gaseous MgCp(CF3)⁻, doublet, anion of: (cyclopentadienyl)(trifluoromethyl)magnesium
functional: ωB97X-D3(BJ)
zero-point energy: 2.603 eV

gas-phase oxygen transfer Ru(CH3)Cp(CO) + N2O → RuO(CH3)Cp(CO) + N2
functional: ωB97M-V//ωB97X-D3(BJ)
remark: this method missed its lab check on activation energies; spin-contaminated; a far lower saddle may exist
ΔH‡(298 K) relative to separated reactants on the singlet surface: 59.6 kJ mol⁻¹

tetragonal Al3Os2 (I4/mmm, No. 139), isolated 1.88 nm thick (101) slab, 31 atomic planes, both surfaces truncated at the Al plane 0.59 Å above the next Al plane, current in the [010] direction at 300 K
functional: RPBE on rescaled r²SCAN geometries
remark: not checked against measurements; functionals differ widely on its moments
width-normalized ballistic conductance at ΔE_F = -0.2 eV: 14.3 G₀/nm
width-normalized ballistic conductance at ΔE_F = -0.1 eV: 13.1 G₀/nm
width-normalized ballistic conductance at ΔE_F = +0.1 eV: 10.8 G₀/nm
width-normalized ballistic conductance at ΔE_F = +0.2 eV: 9.85 G₀/nm

a-InGaZnO4 terminated by OH at an areal density of 6.9 nm⁻², band of the Ga-O stretch of OH bonded to Ga (the lower in wavenumber of 2 such; one mode per cell) at the reacting site before the step O-H* + O-ZnEt* → (O)2Zn* + C2H6 (earlier: ZnEt2 binds at O-H and loses Et as C2H6), simulation cell of 1.2 nm²
functional: DFT (PBEsol)
remark: one small patch, and a learned potential made the glass
average length of the bonds undergoing the stretching vibration: 1.829 Å

reactant complex of the gas-phase ligand exchange NbH3Cp2 + Zn(C2H5)2 → NbH2(C2H5)Cp2 + ZnH(C2H5), singlet state
functional: ωB97X-D3(BJ)
r_Zn–H (bond formed during the reaction): 1.95 Å
Zn–H Mayer BO (bond made in the reaction): 0.18

the reaction HCOOH* → COOH* + H* on Ru(10-15) precovered with 2.2 tmm per nm², 1.35 nm² cell, tmm: trimethylenemethane
functional: harmonic transition-state theory on r²SCAN+rVV10//rev-vdW-DF2
remark: the same calculation in rev-vdW-DF2 missed its lab check on clean surfaces' barriers; the layer rearranges into a lower form than its reference; the layer has a lower arrangement that the search missed; the barrier may be too high, as the path starts above the reactants' lowest state; counts from the reactant's rearranged layer; the top may be too high, as its layer is in a higher form than the reactant's; the search may have missed a lower arrangement of the layer
log10 of the site-normalized backward rate constant in s⁻¹ at unit coverages, 300 °C: 2.9

cubic ordered In0.25Al0.75As (P-43m, No. 215), C substituting for In, ordered alloy
functional: hybrid DFT (HSE06)
remark: this method missed its lab check
max. stable charge state q: 1 e
lowest stable charge state: -1 e

initially unpassivated niobium (110) surface with oxygen adsorbed to an areal density of 4.3 atoms/nm², reaction H2O(g) → O(surface) + H2(g), cell area 0.92 nm²
functional: r²SCAN+rVV10
remark: this method missed its lab check
mean ΔE_rxn from zero up to this coverage: -2.76 eV

aqueous [Pt(C2H3O2)2(H2O)2], square planar, singlet, ligand bound by 2 carboxyl O; ligand, in any protonation state: acetate
functional: ωB97M-V/SMD//B3LYP-D4 with no outer waters
ε_HOMO: -9.611 eV
energy of the lowest unoccupied molecular orbital (which may be diffuse): 0.746 eV
solvation energy ΔE_solv in implicit solvent: -66.7 kJ mol⁻¹
electric dipole moment: 2.22 D

amorphous Al2O3/amorphous In3GaZn2O8 heterostructure, O atom (bonded to 1 H at 0.99 Å, 1 Zn at 2.00 Å and 2 In at 2.17 to 2.18 Å; bonded to the added H; 7.3 Å into the amorphous In3GaZn2O8 from the interface) at interstitial H (charge +1; 6.8 Å into the amorphous In3GaZn2O8 from the interface) in a stack
functional: hybrid DFT (HSE06)
remark: one small model of the interface
ground-state IAO charge of O: -0.85 e

β-Si3N4 (0001) covered by 6.0 F and 6.0 NH per square nanometre, surface F atom (bonded to Hf of the adsorbate; accepting 2 H bonds from N; 0.7 Å above the adsorbate-free surface's top heavy atom) beside reacted HfCp2Me2 (split into C11H13FHf (with F from the slab, with no bond to the surface) and CH3 (on Si)), coverage 0.67 × 10¹⁴ cm⁻²
functional: r²SCAN ΔSCF on r²SCAN+rVV10 geometries
remark: its lab check passed, but had no case like this; other products may be lower
F 1s core-level binding energy (CLBE, from the surface's pre-adsorption vacuum level, aligned to one measured peak): 689.79 eV

amorphous HfO2/amorphous InGa3Zn2O8 heterostructure, Hf atom (bonded to 6 O at 2.01 to 2.31 Å and 2 F at 2.24 to 2.52 Å; bonded to the added F; 0.2 Å into the amorphous HfO2 from the interface) at an O vacancy with added 2 F (charge 0; 1.4 Å into the amorphous HfO2 from the interface) in a stack
functional: PBEsol ΔSCF on HSE06 geometries
remark: atoms' shifts narrowly missed their lab check; one small model of the interface; includes a wider rearrangement of the stack; the frozen core made Hf's shifts 21% too large in test molecules
Hf 4f binding energy shift relative to the average inside the defect-free amorphous HfO2: -0.20 eV
Hf 4f ΔBE (initial-state part, ref. mean BE inside a-HfO2 without the defect): -0.24 eV
final-state term in ΔE_B(Hf 4f), taking the interior mean of the defect-free amorphous HfO2 as zero: 0.04 eV

nitrogen-containing SiO2 on the ±(0001) surfaces of 4H-SiC, C atom (bonded to 2 H at 1.09 Å and 2 Si at 1.94 to 1.96 Å; bonded to the added H; 1.3 Å into the amorphous SiO2 from the interface at the Si face (0001) of 4H-SiC) at interstitial H (charge +1; 1.5 Å into the amorphous SiO2 from the interface at the Si face (0001) of 4H-SiC) in a stack
functional: hybrid DFT (HSE06)
remark: one small model of the interface; includes a wider rearrangement of the stack; atoms move off their sites
ground-state IAO charge of C: -0.90 e

Ir(MeCp)(cod) adsorbed on Ir(100), cod: 1,5-cyclooctadiene
functional: detailed balance with unit sticking on rev-vdW-DF2
remark: this method missed its lab check on binding energies
log10 k_des (s⁻¹) at 200 °C: 0.1
log10 k_des (s⁻¹) at 300 °C: 3.2
log10 k_des (s⁻¹) at 400 °C: 5.3

HfZrO4 (P21), interstitial P, an ordered alloy
functional: DFT (r2SCAN)
remark: the guest may have taken a host atom's site; this charge state isn't settled
QTAIM charge of the P atom with the defect in the -5 charge state: -1.43 e

In2O3 in the amorphous state, In atom (with a share of the trapped electrons; neighbours O at 2.06, 2.14, 2.15, 2.24 and 2.28 Å; nearest metal In at 3.04 Å; 2.02 Å from the defect) at an O vacancy (charge 0; the missing O was bonded to 4 In; nearest metals In at 1.9 Å, In at 2.0 Å, In at 2.4 Å, In at 2.5 Å and In at 3.6 Å)
functional: LAK ΔSCF on r²SCAN geometries
remark: not checked against measurements; a learned potential made the glass; it may ionize in a larger cell
In 3d BE shift vs. mean In BE of the defect-free film: -0.49 eV

Ta at the Σ5 (310)[001] symmetric tilt grain boundary in bcc W, on W sites, solute coverage 1.26 atoms/nm²
functional: r²SCAN + Landauer transport
remark: this method missed its lab check on pure metals' clean boundaries; may not be converged
impurity-induced excess boundary resistance (resistance × area): 0.050 fΩ m²
resistance–area product (RA): 1.19 fΩ m²
mean probability of electron backscattering at the interface: 50.8 %
ballistic Landauer conductance per unit area: 0.4278 ×10¹⁵ S/m²

Ga(C2H5)3 + CH3SH → Ga(C2H5)2(CH3S) + C2H6 (gas-phase protonolysis)
functional: PBE0-D3(BJ)//ωB97X-D3(BJ)
Δ_rH(298 K): -119.2 kJ mol⁻¹

(1-100) GaN capped with SiO2, Ga atom (bonded to 1 O at 1.79 Å and 3 N at 1.92 to 1.95 Å; 1.9 Å from the defect's centre; 0.8 Å into the GaN from the interface) at an N dangling bond (backed by three Ga) (charge 0; spin moment 1 μB; 1.0 Å into the GaN from the interface) in a stack
functional: HSE06 ΔSCF
remark: atoms' shifts narrowly missed their lab check; one small model of the interface; the mean of any spin-split line
E_B(Ga 2p) − ⟨E_B⟩(Ga 2p inside defect-free GaN): 0.02 eV

HfO2 (Pca21), N on O's site next to Ti on Hf's site, charge 0, spin 1/2, on the O site with 3 Hf at a mean 2.10 Å, about C1 symmetry, nucleus: O with 3 Hf at 2.11 to 2.21 Å and 1 Ti at 2.28 Å, 2.68 Å from the atom with the most spin
functional: r²SCAN on HSE06 geometries
remark: this charge is never the stable one; the electron may be partly the host's own
¹⁷O nuclear quadrupole coupling e²Qq/h: -2.13 MHz
atomic spin population (Voronoi partitioning): 0.039 electrons

Zr solute atom at the Σ3 (111) symmetric tilt grain boundary about [1-10] in fcc Rh, solute coverage of one atom per 0.75 nm²
functional: RPBE
remark: only its sign in r2SCAN was checked against measurements
Rice-Wang strengthening energy per solute atom (positive = strengthening, negative = embrittling), solute in its most stable site on either fracture surface: -0.30 eV

reaction TaH2(NH3)Cp2* → TaH(NH3)Cp2* + H* on N-terminated ε-TaN(10-11)
functional: rev-vdW-DF2
remark: this method puts whole depositions too far uphill; an adsorbate's ring lies on the surface, and has nearly left its metal
surface reaction energy ΔE, each adsorbate in its own cell: -0.53 eV

Ga dangling bond (backed by three N) with added NH2 near the interface of HfO2 on GaN(0001), in the GaN, 0.7 Å away from interface 1 with HfO2, gallium face (0001)
functional: hybrid DFT (HSE06)
remark: one site in one model; the site was built around H, so may be tight; a lower structure may be missing; the passivant also bonds to other atoms; its depth differs with its charge; not checked against measurements
passivation reaction energy (negative = exothermic) with N2 and H2 molecules as reservoirs, E_F at mid-gap of GaN: -1.43 eV
passivation energy E_pass (NH3 in, 1/2 H2 out, negative = exothermic) at midgap Fermi level of GaN: -0.31 eV

α-cristobalite SiO2(101) with 4.9 Q³ silanols/nm², surface O atom (bonded to Si, and to Si of the adsorbate; 0.3 Å below the adsorbate-free surface's top heavy atom) beside the adsorbed product of the step O-H* + SiMe(OMe)3 → O-SiMe(OMe)2* + MeOH, coverage 0.61 × 10¹⁴ cm⁻²
functional: r²SCAN ΔSCF on r²SCAN+rVV10 geometries
remark: its lab check passed, but had no case like this; the product may have lower forms
O 1s core-level binding energy (CLBE, from the surface's pre-adsorption vacuum level, aligned to one measured peak): 538.10 eV
O 1s binding energy shift relative to the substrate peak: 0.13 eV
O 1s initial-state shift vs. the substrate line: 0.14 eV
final-state component of the O 1s CLS (referenced to the substrate line): -0.01 eV